Calculated properties

the aqueous equilibrium [V(H2O)6]³⁺ + H3SiO4⁻ ⇌ [V(H3SiO4)(H2O)5]²⁺ + H2O, ligand, in any protonation state: silicate by ωB97M-V/SMD//B3LYP-D4 with 12 explicit outer waters (remark: this method missed its lab check; the method's mean absolute error on like measurements is 2.5 log units) -> log K for binding at 25 °C 6.7, standard Gibbs free energy of reaction at 25 °C -38.5 kJ/mol
[Sc(C6H4O2)(H2O)4]^+ + C6H4O2^2- = [Sc(C6H4O2)2(H2O)2]^- + 2 H2O (aqueous), ligand, in any protonation state: catecholate by ωB97M-V/SMD//B3LYP-D4 with 12 explicit outer waters (remark: this method missed its lab check; the method's mean absolute error on like measurements is 2.5 log units) -> log K for binding at 25 °C 15.7, standard Gibbs free energy of reaction at 25 °C -89.9 kJ/mol
complex-formation step [Mn(C2H3O2)(H2O)4]⁺ + C2H3O2⁻ → [Mn(C2H3O2)2(H2O)3] + H2O in aqueous medium, ligand, in any protonation state: acetate by r2SCAN-D4/SMD//B3LYP-D4 with 12 explicit outer waters (remark: the same calculation in ωB97M-V/SMD missed its lab check; the method's mean absolute error on like measurements is 2.9 log units; a structure keeps a stray imaginary mode) -> log K for binding at 25 °C 2.7
conversion of aqueous [La(C2H3O2)(H2O)8]²⁺ to [La(C2H3O2)2(H2O)5]⁺ with uptake of one C2H3O2⁻ and loss of 3 H2O, ligand, in any protonation state: acetate by PBE0-D3(BJ)/SMD//B3LYP-D4 with 12 explicit outer waters (remark: the same calculation in ωB97M-V/SMD missed its lab check; the method's mean absolute error on like measurements is 3.3 log units) -> log K for binding at 25 °C 3.4
aqueous-phase process [Cr(H2O)6]³⁺ + C2H4O7P2⁴⁻ → [Cr(C2H5O7P2)(OH)(H2O)3]⁻ + 2 H2O, ligand, in any protonation state: 1-hydroxyethane-1,1-diphosphonate by ωB97M-V/SMD//B3LYP-D4 with no outer waters (remark: this method missed its lab check; the method's mean absolute error on like measurements is 9.3 log units) -> log K for binding at 25 °C 51.8, standard Gibbs free energy of reaction at 25 °C -295.8 kJ/mol
the aqueous equilibrium [Ag(H2O)4]⁺ + Br⁻ ⇌ [AgBr(H2O)3] + H2O by r2SCAN-D4/SMD//B3LYP-D4 with 12 explicit outer waters (remark: the same calculation in ωB97M-V/SMD missed its lab check; the method's mean absolute error on like measurements is 2.9 log units) -> log K for binding at 25 °C 3.9
[Au(C2H8N2)(H2O)2]3+ + C2H8N2 = [Au(C2H8N2)2]3+ + 2 H2O (aqueous), ligand, in any protonation state: ethylenediamine by ωB97M-V/SMD//B3LYP-D4 with 12 explicit outer waters plus a DLPNO-CCSD(T) correction found without them (remark: the same calculation in ωB97M-V/SMD missed its lab check; the method's mean absolute error on like measurements is 2.3 log units; a structure keeps a stray imaginary mode) -> log K for binding at 25 °C 29.9
the aqueous equilibrium [CuBr(H2O)4]⁺ + Br⁻ ⇌ [CuBr2(H2O)3] + H2O by PBE0-D3(BJ)/SMD//B3LYP-D4 with 12 explicit outer waters (remark: the same calculation in ωB97M-V/SMD missed its lab check; the method's mean absolute error on like measurements is 3.3 log units) -> log K for binding at 25 °C 1.1
complexation equilibrium [Pd(H2O)4]²⁺ + I⁻ ⇌ [PdI(H2O)3]⁺ + H2O in water by ωB97M-V/SMD//B3LYP-D4 with 12 explicit outer waters (remark: this method missed its lab check; the method's mean absolute error on like measurements is 2.5 log units; a structure keeps a stray imaginary mode) -> log K for binding at 25 °C 7.0, standard Gibbs free energy of reaction at 25 °C -40.1 kJ/mol